Simulation summary

| Crystal | Case | Theory | Remark | Gibbs energy ΔG of the post-reactive complex relative to the reactants at infinite separation (25 °C) [kJ/mol] |
|---|---|---|---|---|
| H3PO4-aided aqueous reaction of water with the SiO2 model cluster SiF3-OSiH3 that breaks the Si–O bond | 3 added explicit waters, c(etchant) = 1 mol/L, along the associative path | ωB97M-V/C-PCM//B3LYP-D4 | this method missed its lab check | 31.3 |
| aqueous cleavage of the Si-Ge bond of Si(OH)2-Ge on an edge of a ten-atom cage cut from silicon and capped with H, as on a (100) face, with Si elsewhere (a cluster model of SiGe) by F⁻ | 3 added explicit waters, c(etchant) = 1 mol/L, along the associative path | ωB97M-V/C-PCM//B3LYP-D4 | this method missed its lab check | -47.5 |
| B–N bond cleavage in B(NH2)(OH)–NHB(NH2)2 (cluster model of BN) by aqueous H3PO4 | 3 added explicit waters, c(etchant) = 1 mol/L, along the associative path | LC-ωPBE-D3(BJ)/SMD//B3LYP-D4 | this method missed its lab check | -64.3 |
| HF-induced splitting of SiF3-OSiH3 (SiO2 model cluster) at its Si–O bond under aqueous conditions | 4 added explicit waters, c(etchant) = 1 mol/L, along the associative path | ωB97M-V/C-PCM//B3LYP-D4 | this method missed its lab check | 9.6 |